First-principles data

1. Sb2Se3 [Pnma], sheet, 1 layer: PBE+D3(BJ) electron affinity χ 4.36 eV [experimental value: Sb2Se3 (Pnma): electron affinity 4.15 eV]
2. SbPO₄ [P2₁/m], two-dimensional (2D) nanosheet, 1 layer: r2SCAN+D3(BJ) electron affinity χ 1.96 eV
3. ZrSnSe4, neutral Se-on-Sn antisite in a sheet, 36-atom cell: HSE06 (remark: doubtful: the step to a band edge, which was taken from another method's bands, may not hold here) electron affinity χ 5.94 eV
4. GaAl2As2P [P3m1], (11-20) surface, 5.9 Å film: r²SCAN electron affinity χ 4.92 eV